Formula; Symmetry; Case; Method; Remark; Result
Sr₂CuCl₄I₂; I4/mmm; at 4.5 GPa; DFT-r2SCAN; -; density of states within about 0.2 eV of the Fermi level 0.215 states/eV per atom
FeCoPdCu; Pmmm; +3% biaxial strain in the (001) plane, other dimensions held; LAK; -; "density of states within about 0.2 eV of the Fermi level 0.525 states/eV per atom; mean Fermi velocity 3.995 10⁵ m/s; spin polarisation near the Fermi level -62.34 %; largest spin moment on one atom 3.314 μB"
Zr₂TiVSi₄; Pmm2; at 9 GPa; DFT-r2SCAN; -; density of states within about 0.2 eV of the Fermi level 0.453 states/eV per atom
La (lanthanum metal); I4/mmm; -; DFT-PBEsol; -; "density of states within about 0.2 eV of the Fermi level 1.939 states/eV per atom; mean Fermi velocity 4.077 10⁵ m/s"
CoTi; Pm3̄m; -; LAK; -; "density of states within about 0.2 eV of the Fermi level 0.495 states/eV per atom; mean Fermi velocity 4.387 10⁵ m/s; spin polarisation near the Fermi level 68.43 %; largest spin moment on one atom 1.653 μB"
FePd (iron palladium); Pm3̄m; -; DFT-PBE; not the ground state; "density of states within about 0.2 eV of the Fermi level 1.435 states/eV per atom; mean Fermi velocity 2.785 10⁵ m/s; spin polarisation near the Fermi level -83.27 %; elastic constant C11 117.5 GPa; elastic constant C12 175.0 GPa; elastic constant C44 63.95 GPa"
ReSeTe; P6₃mc; -; DFT-PBE; -; density of states within about 0.2 eV of the Fermi level 0.810 states/eV per atom
NaSn2As2; R-3m; -; PBE+D3; -; density of states within about 0.2 eV of the Fermi level 0.322 states/eV per atom
Mg₂Pb (dimagnesium plumbide); Fm3̄m; +0.75% biaxial strain in the (001) plane; DFT-PBEsol; doubtful: the k-mesh, or the interpolation on it, may be too coarse; density of states within about 0.2 eV of the Fermi level 0.111 states/eV per atom
GePb₅C₂; R3m; -; DFT-PBE; -; density of states within about 0.2 eV of the Fermi level 0.324 states/eV per atom
NaCu₂; Fd3̄m; on the lattice of NaAg2; DFT (LDA); -; "density of states within about 0.2 eV of the Fermi level 0.326 states/eV per atom; shear modulus (Hill average) 17.85 GPa; Young's modulus (Hill average) 35.58 GPa; elastic constant C11 35.41 GPa; elastic constant C12 -0.03 GPa; elastic constant C44 17.94 GPa"
CuScO₂ (copper scandium oxide); P4/mmm; -; PBE+D3(BJ); -; "density of states within about 0.2 eV of the Fermi level 0.303 states/eV per atom; mean Fermi velocity 5.168 10⁵ m/s"